Relaxed structures from a DFT study of the reaction Mg-O-H* + InMe3 → Mg-O-InMe2* + CH4 (next cycle's ligand exchange; following O-H* + MgCp2 → O-Mg(C5H5)* + CpH and then O-Mg(C5H5)* + H2O → O-Mg(OH)* + CpH; the grafted Mg is bonded to two O and one OH of the surface) on α-cristobalite SiO2(101) with 4.9 single silanols per nm²

They can include metastable forms, forms that only their symmetry keeps from distorting, and reference structures, such as a clean host or a free molecule. Many lattices were held, and may come from another functional. Learned potentials proposed many of the starting structures, and made any amorphous part.

A slab (3 C, 25 H, 1 In, 1 Mg, 65 O and 32 Si atoms), relaxed in r2SCAN+rVV10 with the first 40 atoms held:
127
Lattice="12.8567 0 0 -2.0524 12.6918 0 0 0 27.5" pbc="T T F"
H 7.08 2.814 6
H 3.353 5.987 6
H -0.375 9.16 6
H 8.755 12.333 6
H 1.73 0.184 6.474
H 10.859 3.357 6.474
H 7.132 6.53 6.474
H 3.405 9.703 6.474
O 5.86 1.102 7.332
O 2.133 4.275 7.332
O 11.262 7.448 7.332
O 7.535 10.621 7.332
Si 6.589 2.542 7.355
Si 2.862 5.715 7.355
Si -0.866 8.888 7.355
Si 8.264 12.061 7.355
Si 2.254 0.294 7.843
O 9.266 0.518 7.774
Si 11.383 3.467 7.843
O 5.539 3.691 7.774
Si 7.656 6.64 7.843
O 1.812 6.864 7.774
Si 3.929 9.813 7.843
O 10.942 10.037 7.774
O 0 2.816 7.898
O 9.129 5.989 7.898
O 5.402 9.162 7.898
O 1.675 12.335 7.898
Si 5.232 0.017 8.345
O 2.383 1.84 8.29
Si 1.505 3.19 8.345
O 11.512 5.013 8.29
Si 10.634 6.363 8.345
O 7.785 8.186 8.29
Si 6.907 9.536 8.345
O 4.058 11.358 8.29
O 7.806 2.577 8.414
O 4.078 5.75 8.414
O 0.351 8.923 8.414
O 9.48 12.096 8.414
Si 9.105 1.721 8.845
Si 5.382 4.898 8.848
O 10.408 2.673 8.868
O 6.682 5.854 8.864
Si 1.65 8.065 8.857
O 2.955 9.02 8.864
Si 10.774 11.236 8.855
O -0.775 12.189 8.866
O 10.652 7.006 9.822
O 6.937 10.196 9.814
O 5.306 0.6 9.863
O 1.504 3.77 9.858
O 8.872 1.143 10.333
O 10.518 10.666 10.342
O 5.217 4.34 10.352
O 1.46 7.487 10.352
O 9.196 5.321 11.224
O 5.427 8.529 11.175
Si 6.238 9.926 11.231
O 1.649 11.671 11.19
Si 4.538 0.349 11.255
O -0.008 2.15 11.303
Si 0.845 3.531 11.317
Si 9.973 6.744 11.255
O 3.643 1.639 11.603
O 8.932 7.936 11.585
O 5.208 11.138 11.553
O -0.126 4.779 11.658
Si 9.348 1.349 11.863
Si 5.669 4.59 11.887
Si 1.912 7.734 11.892
Si 11.018 10.827 11.876
O -0.381 10.176 12.031
O 10.787 0.669 12.093
O 7.127 3.959 12.181
O 3.387 7.117 12.15
O 9.491 2.905 12.257
O 5.793 6.159 12.259
O 2.021 9.295 12.255
O -1.734 12.388 12.298
Si 12.329 1.068 12.4
O 2.003 3.485 12.448
Si 8.688 4.301 12.384
O 11.125 6.757 12.386
Si 4.927 7.518 12.351
O 7.375 9.931 12.377
Si 1.132 10.654 12.397
O 5.602 0.245 12.549
Si 8.694 9.057 12.733
Si 5.017 12.202 12.741
O 8.224 0.626 12.794
Si 3.4 2.74 12.793
O 4.583 3.85 12.811
Si -0.392 5.933 12.768
O 0.867 6.94 12.84
O 9.964 10.046 12.833
O 8.958 4.981 13.841
O 5.175 8.274 13.783
O 1.296 11.36 13.792
O 12.486 1.757 13.859
H 6.085 8.217 14.116
O 8.314 8.327 14.141
O 3.401 1.964 14.194
H 9.877 4.948 14.152
O -0.772 5.278 14.209
H 4.902 10.465 14.159
O 4.961 11.435 14.188
Mg 4.192 0.224 14.33
H 8.692 7.453 14.3
H 0.093 1.296 14.567
H -0.127 4.689 14.617
H 2.178 5.044 14.55
C 2.293 4.934 15.632
H 4.219 12.326 15.604
O 5.465 0.138 15.83
H 1.419 0.483 15.941
H 3.113 5.591 15.935
H 1.386 5.304 16.119
In 2.78 2.891 16.204
H 5.654 0.869 16.438
H 5.552 2.838 16.546
C 1.303 1.327 16.634
H 0.275 1.698 16.571
C 4.716 2.727 17.249
H 1.436 0.923 17.641
H 4.83 1.815 17.846
H 4.807 3.562 17.95

A slab (3 C, 25 H, 1 In, 1 Mg, 65 O and 32 Si atoms), relaxed in r2SCAN+rVV10 with the first 40 atoms held:
127
Lattice="12.8567 0 0 -2.0524 12.6918 0 0 0 27.5" pbc="T T F"
H 7.08 2.814 6
H 3.353 5.987 6
H -0.375 9.16 6
H 8.755 12.333 6
H 1.73 0.184 6.474
H 10.859 3.357 6.474
H 7.132 6.53 6.474
H 3.405 9.703 6.474
O 5.86 1.102 7.332
O 2.133 4.275 7.332
O 11.262 7.448 7.332
O 7.535 10.621 7.332
Si 6.589 2.542 7.355
Si 2.862 5.715 7.355
Si -0.866 8.888 7.355
Si 8.264 12.061 7.355
Si 2.254 0.294 7.843
O 9.266 0.518 7.774
Si 11.383 3.467 7.843
O 5.539 3.691 7.774
Si 7.656 6.64 7.843
O 1.812 6.864 7.774
Si 3.929 9.813 7.843
O 10.942 10.037 7.774
O 0 2.816 7.898
O 9.129 5.989 7.898
O 5.402 9.162 7.898
O 1.675 12.335 7.898
Si 5.232 0.017 8.345
O 2.383 1.84 8.29
Si 1.505 3.19 8.345
O 11.512 5.013 8.29
Si 10.634 6.363 8.345
O 7.785 8.186 8.29
Si 6.907 9.536 8.345
O 4.058 11.358 8.29
O 7.806 2.577 8.414
O 4.078 5.75 8.414
O 0.351 8.923 8.414
O 9.48 12.096 8.414
Si 9.105 1.721 8.848
Si 5.382 4.898 8.844
O 10.408 2.674 8.868
O 6.681 5.856 8.863
Si 1.649 8.064 8.859
O 2.955 9.018 8.864
Si 10.778 11.236 8.857
O -0.775 12.192 8.865
O 5.296 0.632 9.837
O 10.653 7 9.825
O 6.887 10.194 9.825
O 1.531 3.771 9.857
O 8.888 1.151 10.345
O 5.218 4.319 10.335
O 1.453 7.478 10.35
O 10.549 10.669 10.351
Si 4.5 0.39 11.212
O 9.158 5.343 11.221
O 5.413 8.542 11.235
O 1.681 11.671 11.177
O -0.01 2.142 11.256
Si 0.847 3.521 11.298
Si 9.966 6.749 11.257
Si 6.223 9.94 11.268
O 3.543 1.653 11.494
O -0.136 4.766 11.612
O 8.947 7.958 11.584
O 5.199 11.144 11.654
Si 9.347 1.378 11.878
Si 5.646 4.568 11.874
Si 1.898 7.721 11.894
Si 11.041 10.846 11.89
O -0.353 10.225 12.085
O 10.788 0.715 12.15
O 7.104 3.942 12.188
O 5.771 6.136 12.237
O 3.368 7.094 12.158
O 2.017 9.28 12.248
O 9.487 2.938 12.259
O -1.732 12.412 12.294
O 5.607 0.412 12.448
Si 12.34 1.092 12.389
Si 8.657 4.32 12.381
O 11.117 6.733 12.392
Si 4.909 7.495 12.377
O 7.39 9.948 12.386
Si 1.182 10.673 12.411
O 1.957 3.454 12.481
Si 3.372 2.69 12.744
Si -0.399 5.894 12.745
Si 8.709 9.073 12.737
Si 4.959 12.302 12.743
O 8.233 0.649 12.813
O 4.54 3.819 12.766
O 0.844 6.921 12.834
O 9.98 10.062 12.837
O 8.917 5.011 13.837
O 5.142 8.178 13.841
O 1.437 11.381 13.788
O 12.528 1.786 13.858
O 3.443 1.873 14.118
H 9.837 4.997 14.141
O 8.34 8.334 14.143
O -0.74 5.158 14.163
H 6.06 8.18 14.152
O 4.604 11.727 14.239
H 0.486 1.569 14.325
H -0.42 4.252 14.263
H 8.678 7.439 14.272
Mg 4.49 0.147 14.404
H 4.618 10.77 14.369
H 6.248 3.864 15.265
H 5.015 5.14 15.299
C 5.425 4.287 15.844
O 4.916 0.863 16.13
In 3.909 2.791 16.11
H 1.236 3.112 16.54
H 5.674 0.702 16.692
H 1.702 1.416 16.821
H 5.805 4.636 16.806
C 1.982 2.457 16.997
H 1.981 2.641 18.073
H 6.116 2.591 18.587
H 4.684 1.576 18.926
C 5.268 2.436 19.255
H 4.639 3.327 19.254
H 5.634 2.258 20.265

A slab (3 C, 25 H, 1 In, 1 Mg, 65 O and 32 Si atoms), relaxed in r2SCAN+rVV10 with the first 40 atoms held:
127
Lattice="12.8567 0 0 -2.0524 12.6918 0 0 0 27.5" pbc="T T F"
H 7.08 2.814 6
H 3.353 5.987 6
H -0.375 9.16 6
H 8.755 12.333 6
H 1.73 0.184 6.474
H 10.859 3.357 6.474
H 7.132 6.53 6.474
H 3.405 9.703 6.474
O 5.86 1.102 7.332
O 2.133 4.275 7.332
O 11.262 7.448 7.332
O 7.535 10.621 7.332
Si 6.589 2.542 7.355
Si 2.862 5.715 7.355
Si -0.866 8.888 7.355
Si 8.264 12.061 7.355
Si 2.254 0.295 7.843
O 9.267 0.518 7.773
Si 11.383 3.467 7.843
O 5.539 3.691 7.773
Si 7.656 6.64 7.843
O 1.812 6.864 7.773
Si 3.929 9.813 7.843
O 10.941 10.037 7.773
O 0 2.816 7.898
O 9.129 5.989 7.898
O 5.402 9.162 7.898
O 1.675 12.335 7.898
Si 5.232 0.017 8.345
O 2.383 1.84 8.29
Si 1.505 3.19 8.345
O 11.512 5.013 8.29
Si 10.634 6.363 8.345
O 7.785 8.186 8.29
Si 6.907 9.536 8.345
O 4.058 11.358 8.29
O 7.806 2.577 8.414
O 4.078 5.75 8.414
O 0.351 8.923 8.414
O 9.481 12.096 8.414
Si 9.104 1.72 8.846
Si 5.383 4.897 8.843
O 10.408 2.672 8.867
O 6.681 5.854 8.864
Si 1.649 8.064 8.858
O 2.954 9.018 8.863
Si 10.777 11.235 8.857
O -0.776 12.193 8.865
O 5.309 0.643 9.832
O 10.662 7.009 9.82
O 6.885 10.199 9.823
O 1.522 3.764 9.861
O 8.879 1.139 10.337
O 5.217 4.319 10.338
O 1.462 7.466 10.346
O 10.544 10.664 10.347
O 1.711 11.655 11.14
Si 4.527 0.371 11.208
O 9.227 5.319 11.218
O 5.45 8.523 11.231
O 0.012 2.15 11.312
Si 0.859 3.53 11.317
Si 9.996 6.746 11.26
Si 6.245 9.928 11.275
O 3.56 1.628 11.502
O -0.11 4.776 11.649
O 8.955 7.932 11.598
O 5.21 11.115 11.693
Si 9.378 1.346 11.86
Si 5.697 4.558 11.864
Si 1.932 7.714 11.882
Si 11.062 10.827 11.879
O -0.328 10.201 12.03
O 10.815 0.66 12.083
O 7.158 3.932 12.14
O 3.402 7.081 12.13
O 9.532 2.903 12.245
O 5.804 6.12 12.245
O 2.055 9.275 12.22
O -1.707 12.389 12.296
O 5.631 0.411 12.44
Si 12.354 1.063 12.404
Si 8.714 4.292 12.368
O 11.155 6.761 12.386
Si 4.939 7.48 12.375
O 7.423 9.945 12.38
Si 1.201 10.656 12.371
O 2.015 3.487 12.467
Si 3.413 2.713 12.691
Si 8.732 9.061 12.743
Si 4.975 12.302 12.748
O 8.271 0.623 12.811
O 4.619 3.779 12.78
Si -0.371 5.922 12.767
O 0.889 6.926 12.843
O 10.016 10.033 12.834
O 1.433 11.379 13.739
O 8.957 4.972 13.828
O 5.167 8.167 13.835
O 12.534 1.755 13.862
O 3.476 1.81 14.063
H 9.868 4.944 14.158
O -0.748 5.231 14.194
H 6.077 8.141 14.167
O 8.347 8.347 14.156
H 8.74 7.486 14.343
O 4.563 11.782 14.258
H -0.271 4.433 14.45
Mg 4.548 0.023 14.491
H 4.748 10.87 14.512
H -0.01 1.195 14.588
H 3.251 2.267 14.914
H -0.624 12.686 15.185
H 1.936 3.589 15.543
H 3.621 3.851 16.058
C 1.187 0.099 16.249
O 4.563 0.548 16.309
H 0.194 0.549 16.378
C 2.659 3.414 16.35
H -0.919 11.781 16.661
H 5.184 0.297 16.993
In 2.69 1.35 17.247
H 2.311 4.02 17.194
C 3.245 1.229 19.337
H 4.141 1.824 19.53
H 3.447 0.193 19.622
H 2.448 1.603 19.983

A slab (3 C, 25 H, 1 In, 1 Mg, 65 O and 32 Si atoms), relaxed in r2SCAN+rVV10 with the first 40 atoms held:
127
Lattice="12.8567 0 0 -2.0524 12.6918 0 0 0 27.5" pbc="T T F"
H 7.08 2.814 6
H 3.353 5.987 6
H -0.375 9.16 6
H 8.755 12.333 6
H 1.73 0.184 6.474
H 10.859 3.357 6.474
H 7.132 6.53 6.474
H 3.405 9.703 6.474
O 5.86 1.102 7.332
O 2.133 4.275 7.332
O 11.262 7.448 7.332
O 7.535 10.621 7.332
Si 6.589 2.542 7.355
Si 2.862 5.715 7.355
Si -0.866 8.888 7.355
Si 8.264 12.061 7.355
Si 2.254 0.295 7.843
O 9.267 0.518 7.773
Si 11.383 3.467 7.843
O 5.539 3.691 7.773
Si 7.656 6.64 7.843
O 1.812 6.864 7.773
Si 3.929 9.813 7.843
O 10.941 10.037 7.773
O 0 2.816 7.898
O 9.129 5.989 7.898
O 5.402 9.162 7.898
O 1.675 12.335 7.898
Si 5.232 0.017 8.345
O 2.383 1.84 8.29
Si 1.505 3.19 8.345
O 11.512 5.013 8.29
Si 10.634 6.363 8.345
O 7.785 8.186 8.29
Si 6.907 9.536 8.345
O 4.058 11.358 8.29
O 7.806 2.577 8.414
O 4.078 5.75 8.414
O 0.351 8.923 8.414
O 9.481 12.096 8.414
Si 9.104 1.721 8.847
Si 5.382 4.898 8.843
O 10.41 2.67 8.867
O 6.682 5.853 8.864
Si 1.649 8.064 8.858
O 2.955 9.018 8.863
Si 10.777 11.235 8.856
O -0.776 12.193 8.865
O 5.297 0.643 9.832
O 10.671 7.009 9.819
O 6.888 10.194 9.825
O 1.528 3.757 9.866
O 8.872 1.148 10.339
O 5.209 4.321 10.337
O 1.461 7.468 10.347
O 10.545 10.662 10.347
O 1.725 11.631 11.141
Si 4.533 0.351 11.215
O 9.267 5.277 11.195
O 5.465 8.497 11.223
O 0.046 2.126 11.321
Si 0.882 3.514 11.327
Si 10.01 6.717 11.255
Si 6.251 9.907 11.276
O 3.55 1.59 11.535
O 8.95 7.887 11.599
O -0.098 4.749 11.667
O 5.208 11.082 11.7
Si 9.376 1.329 11.864
Si 5.706 4.547 11.86
Si 1.938 7.704 11.883
Si 11.063 10.802 11.879
O -0.322 10.187 12.026
O 10.82 0.643 12.056
O 7.174 3.929 12.102
O 3.409 7.069 12.12
O 2.059 9.262 12.238
O 9.533 2.879 12.282
O 5.809 6.104 12.261
O -1.719 12.359 12.324
O 5.647 0.394 12.432
Si 12.353 1.041 12.392
Si 8.726 4.277 12.36
O 11.169 6.745 12.379
Si 4.945 7.466 12.372
O 7.433 9.914 12.377
Si 1.206 10.644 12.375
O 2.034 3.471 12.48
Si 3.43 2.691 12.711
Si 8.736 9.02 12.739
O 8.293 0.571 12.807
O 4.638 3.755 12.776
Si -0.36 5.908 12.771
O 0.902 6.909 12.843
O 10.023 9.991 12.827
Si 4.979 12.274 12.753
O 1.426 11.374 13.743
O 8.962 5.013 13.797
O 5.164 8.163 13.829
O 12.516 1.753 13.85
O 3.506 1.813 14.103
H 9.861 4.95 14.155
O -0.737 5.234 14.207
H 6.07 8.128 14.171
O 8.362 8.303 14.154
H 8.701 7.409 14.294
O 4.554 11.749 14.255
H 6.468 2.378 14.357
H -0.234 4.46 14.482
H 4.75 10.841 14.514
Mg 2.494 12.69 14.529
H 12.57 1.182 14.62
H 3.508 2.341 14.939
C 6.868 2.517 15.368
H 7.428 3.456 15.353
H 3.491 4.322 15.434
H 7.572 1.706 15.577
H 2.493 3.15 16.344
C 3.439 3.707 16.341
O 4.578 0.477 16.36
In 5.281 2.534 16.877
H 2.508 12.589 17.122
H 3.356 4.409 17.177
C 5.646 2.395 19.013
H 6.419 1.654 19.229
H 5.979 3.354 19.418
H 4.733 2.108 19.541

A slab (3 C, 25 H, 1 In, 1 Mg, 65 O and 32 Si atoms), relaxed in r2SCAN+rVV10 with the first 40 atoms held:
127
Lattice="12.8567 0 0 -2.0524 12.6918 0 0 0 27.5" pbc="T T F"
H 7.08 2.814 6
H 3.353 5.987 6
H -0.375 9.16 6
H 8.755 12.333 6
H 1.73 0.184 6.474
H 10.859 3.357 6.474
H 7.132 6.53 6.474
H 3.405 9.703 6.474
O 5.86 1.102 7.332
O 2.133 4.275 7.332
O 11.262 7.448 7.332
O 7.535 10.621 7.332
Si 6.589 2.542 7.355
Si 2.862 5.715 7.355
Si -0.866 8.888 7.355
Si 8.264 12.061 7.355
Si 2.254 0.295 7.843
O 9.267 0.518 7.773
Si 11.383 3.467 7.843
O 5.539 3.691 7.773
Si 7.656 6.64 7.843
O 1.812 6.864 7.773
Si 3.929 9.813 7.843
O 10.941 10.037 7.773
O 0 2.816 7.898
O 9.129 5.989 7.898
O 5.402 9.162 7.898
O 1.675 12.335 7.898
Si 5.232 0.017 8.345
O 2.383 1.84 8.29
Si 1.505 3.19 8.345
O 11.512 5.013 8.29
Si 10.634 6.363 8.345
O 7.785 8.186 8.29
Si 6.907 9.536 8.345
O 4.058 11.358 8.29
O 7.806 2.577 8.414
O 4.078 5.75 8.414
O 0.351 8.923 8.414
O 9.481 12.096 8.414
Si 9.104 1.721 8.844
Si 5.382 4.896 8.84
O 10.411 2.67 8.867
O 6.68 5.854 8.864
Si 1.649 8.064 8.86
O 2.955 9.017 8.863
Si 10.776 11.235 8.857
O -0.777 12.193 8.866
O 5.287 0.649 9.829
O 10.679 7.021 9.813
O 6.875 10.187 9.831
O 1.542 3.754 9.867
O 8.875 1.149 10.337
O 5.215 4.295 10.325
O 1.457 7.467 10.348
O 10.537 10.668 10.349
O 1.718 11.615 11.121
Si 4.524 0.335 11.207
O 9.253 5.304 11.172
Si 10.012 6.736 11.246
O 0.056 2.122 11.314
Si 0.894 3.508 11.325
O 5.446 8.535 11.275
Si 6.255 9.931 11.299
O 3.541 1.573 11.552
O 8.963 7.91 11.593
O -0.088 4.742 11.66
O 5.252 11.136 11.73
Si 5.718 4.546 11.841
Si 9.393 1.359 11.852
Si 1.939 7.697 11.884
Si 11.062 10.803 11.88
O -0.326 10.18 12.011
O 10.824 0.652 12.054
O 7.185 3.924 12.092
O 3.406 7.053 12.108
O 9.567 2.914 12.244
O 5.82 6.108 12.198
O 2.053 9.256 12.241
Si 8.733 4.297 12.338
O -1.714 12.361 12.326
O 5.633 0.365 12.422
Si 12.36 1.043 12.387
O 11.172 6.74 12.37
Si 4.94 7.456 12.385
O 7.45 9.929 12.386
Si 1.2 10.638 12.364
O 2.04 3.456 12.489
Si 3.447 2.693 12.708
Si 8.744 9.027 12.749
O 8.299 0.651 12.823
O 4.641 3.767 12.763
Si -0.36 5.9 12.763
O 0.9 6.901 12.845
O 10.031 10 12.84
Si 5.004 12.328 12.777
O 1.401 11.393 13.722
O 12.517 1.765 13.844
O 8.979 5.024 13.777
O 5.127 8.053 13.877
O 3.563 1.824 14.116
H 9.89 4.994 14.109
O -0.743 5.201 14.188
H 6.031 8.141 14.208
O 8.382 8.296 14.156
H 8.688 7.388 14.276
O 4.57 11.879 14.293
H 6.568 2.337 14.41
H -0.336 4.349 14.381
Mg 2.555 12.64 14.494
H 12.548 1.191 14.614
H 3.778 2.299 14.932
H 5.184 11.902 15.05
H 7.618 3.38 15.348
C 6.677 2.824 15.386
H 5.876 3.565 15.482
H 6.742 12.516 15.914
O 4.77 0.442 16.324
H 5.645 11.436 16.833
C 6.102 12.434 16.803
H 4.278 0.04 17.042
In 6.676 1.386 17.039
H 6.784 12.459 17.659
C 6.108 1.887 19.074
H 5.205 2.502 19.083
H 6.897 2.441 19.588
H 5.912 0.978 19.651

A slab (3 C, 25 H, 1 In, 1 Mg, 65 O and 32 Si atoms), relaxed in r2SCAN+rVV10 with the first 40 atoms held:
127
Lattice="12.8567 0 0 -2.0524 12.6918 0 0 0 27.5" pbc="T T F"
H 7.08 2.814 6
H 3.353 5.987 6
H -0.375 9.16 6
H 8.755 12.333 6
H 1.73 0.184 6.474
H 10.859 3.357 6.474
H 7.132 6.53 6.474
H 3.405 9.703 6.474
O 5.86 1.102 7.332
O 2.133 4.275 7.332
O 11.262 7.448 7.332
O 7.535 10.621 7.332
Si 6.589 2.542 7.355
Si 2.862 5.715 7.355
Si -0.866 8.888 7.355
Si 8.264 12.061 7.355
Si 2.254 0.294 7.843
O 9.266 0.518 7.774
Si 11.383 3.467 7.843
O 5.539 3.691 7.774
Si 7.656 6.64 7.843
O 1.812 6.864 7.774
Si 3.929 9.813 7.843
O 10.942 10.037 7.774
O 0 2.816 7.898
O 9.129 5.989 7.898
O 5.402 9.162 7.898
O 1.675 12.335 7.898
Si 5.232 0.017 8.345
O 2.383 1.84 8.29
Si 1.505 3.19 8.345
O 11.512 5.013 8.29
Si 10.634 6.363 8.345
O 7.785 8.186 8.29
Si 6.907 9.536 8.345
O 4.058 11.358 8.29
O 7.806 2.577 8.414
O 4.078 5.75 8.414
O 0.351 8.923 8.414
O 9.48 12.096 8.414
Si 9.108 1.72 8.851
O 10.407 2.677 8.868
Si 5.379 4.895 8.855
O 6.682 5.85 8.865
Si 1.65 8.064 8.854
O 2.956 9.019 8.865
Si 10.779 11.236 8.855
O -0.776 12.195 8.865
O 5.226 0.65 9.839
O 1.512 3.844 9.816
O 10.647 7.007 9.824
O 6.955 10.183 9.819
O 1.459 7.465 10.34
O 10.567 10.653 10.344
O 8.931 1.136 10.352
O 5.2 4.345 10.367
O 0.048 2.194 11.246
O 5.45 8.526 11.198
Si 6.258 9.926 11.238
Si 4.52 0.425 11.279
Si 0.83 3.614 11.254
O 9.169 5.371 11.251
Si 9.967 6.783 11.264
O 1.665 11.723 11.256
O 5.236 11.146 11.54
O 3.574 1.679 11.648
O -0.191 4.827 11.575
O 8.953 7.999 11.591
Si 9.405 1.373 11.884
Si 5.652 4.572 11.907
Si 1.912 7.729 11.876
Si 11.063 10.867 11.876
O 3.388 7.116 12.148
O -0.345 10.222 12.111
O 10.865 0.772 12.184
O 9.486 2.939 12.248
O 7.118 3.958 12.191
O 2.037 9.292 12.202
O -1.673 12.441 12.219
O 5.772 6.141 12.287
O 5.714 0.407 12.407
Si 12.429 1.132 12.387
O 1.992 3.66 12.372
Si 8.673 4.326 12.393
O 11.119 6.802 12.4
Si 4.927 7.514 12.363
O 7.382 9.961 12.399
Si 1.19 10.669 12.434
Si -0.407 5.942 12.734
Si 8.724 9.115 12.745
Si 5.022 12.276 12.658
O 8.326 0.581 12.817
Si 3.308 2.815 12.787
O 0.863 6.937 12.826
O 9.98 10.122 12.833
O 4.596 3.802 12.857
O 5.173 8.273 13.798
O -0.16 1.79 13.851
O 8.936 4.981 13.862
O 1.462 11.278 13.856
O -0.761 5.212 14.15
H 6.076 8.185 14.144
H 5.013 10.567 14.141
O 4.708 11.491 14.103
H 0.756 1.754 14.17
O 2.939 2.192 14.226
H 9.858 4.963 14.162
O 8.359 8.396 14.162
H -0.314 4.382 14.353
H 8.798 7.564 14.37
H 3.675 1.781 14.756
Mg 2.852 11.921 14.904
H 5.718 1.703 15.176
O 5.019 1.094 15.433
H 3.621 10.368 16.463
H 1.854 10.581 16.548
C 2.814 10.959 16.928
H 7.839 0.377 17.416
In 5.111 0.474 17.611
H 2.441 0.989 17.636
H 7.362 1.983 18
H 2.835 10.611 17.966
C 7.169 0.912 18.093
C 3.219 1.159 18.383
H 3.252 2.225 18.616
H 7.407 0.616 19.116
H 2.947 0.618 19.291

A slab (16 H, 1 Mg, 65 O and 32 Si atoms), relaxed in r2SCAN+rVV10 with the first 40 atoms held:
114
Lattice="12.8567 0 0 -2.0524 12.6918 0 0 0 27.5" pbc="T T F"
H 7.08 2.814 6
H 3.353 5.987 6
H -0.375 9.16 6
H 8.755 12.333 6
H 1.73 0.184 6.474
H 10.859 3.357 6.474
H 7.132 6.53 6.474
H 3.405 9.703 6.474
O 5.86 1.102 7.332
O 2.133 4.275 7.332
O 11.262 7.448 7.332
O 7.535 10.621 7.332
Si 6.589 2.542 7.355
Si 2.862 5.715 7.355
Si -0.866 8.888 7.355
Si 8.264 12.061 7.355
Si 2.254 0.294 7.843
O 9.266 0.518 7.774
Si 11.383 3.467 7.843
O 5.539 3.691 7.774
Si 7.656 6.64 7.843
O 1.812 6.864 7.774
Si 3.929 9.813 7.843
O 10.942 10.037 7.774
O 0 2.816 7.898
O 9.129 5.989 7.898
O 5.402 9.162 7.898
O 1.675 12.335 7.898
Si 5.232 0.017 8.345
O 2.383 1.84 8.29
Si 1.505 3.19 8.345
O 11.512 5.013 8.29
Si 10.634 6.363 8.345
O 7.785 8.186 8.29
Si 6.907 9.536 8.345
O 4.058 11.358 8.29
O 7.806 2.577 8.414
O 4.078 5.75 8.414
O 0.351 8.923 8.414
O 9.48 12.096 8.414
Si 9.109 1.721 8.848
O 10.407 2.678 8.866
Si 5.38 4.897 8.853
O 6.681 5.852 8.864
Si 1.65 8.066 8.856
O 2.955 9.02 8.865
Si 10.776 11.236 8.854
O -0.776 12.19 8.865
O 1.514 3.801 9.839
O 10.647 7.01 9.821
O 6.924 10.196 9.815
O 5.291 0.6 9.861
O 8.923 1.145 10.347
O 1.45 7.485 10.349
O 10.528 10.654 10.337
O 5.198 4.343 10.356
O 9.138 5.373 11.221
O 5.4 8.551 11.19
Si 6.216 9.946 11.232
O 1.614 11.712 11.227
Si 4.506 0.394 11.254
O -0.012 2.173 11.253
Si 0.829 3.565 11.28
Si 9.95 6.777 11.25
O 5.194 11.17 11.545
O 3.616 1.698 11.557
O -0.168 4.803 11.592
O 8.932 7.99 11.57
Si 9.349 1.398 11.887
Si 5.618 4.59 11.902
Si 1.884 7.742 11.892
Si 11.01 10.852 11.873
O -0.397 10.202 12.079
O 10.792 0.768 12.226
O 9.459 2.964 12.248
O 7.085 3.976 12.201
O 3.358 7.133 12.167
O 1.995 9.305 12.242
O -1.738 12.425 12.236
O 5.75 6.164 12.262
Si 12.364 1.118 12.397
O 1.959 3.54 12.432
Si 8.639 4.349 12.381
O 11.097 6.772 12.39
Si 4.9 7.531 12.36
O 7.35 9.959 12.382
Si 1.125 10.671 12.424
O 5.582 0.295 12.535
Si -0.421 5.926 12.733
Si 8.68 9.097 12.728
Si 4.991 12.25 12.719
O 8.206 0.668 12.79
Si 3.334 2.745 12.804
O 4.539 3.844 12.83
O 0.831 6.942 12.831
O 9.937 10.101 12.833
O 8.915 5.032 13.838
O 5.154 8.285 13.794
O 1.334 11.335 13.835
O -0.213 1.774 13.864
H 9.841 5.019 14.126
H 6.07 8.24 14.113
O 8.309 8.352 14.131
H 4.878 10.51 14.146
H 0.712 1.749 14.153
O 3.214 1.939 14.159
O -0.781 5.201 14.151
O 4.948 11.48 14.172
H -0.359 4.353 14.333
H 8.667 7.466 14.269
Mg 4.073 0.282 14.363
H 4.165 12.328 15.412
O 5.492 0.215 15.759
H 5.885 0.975 16.196
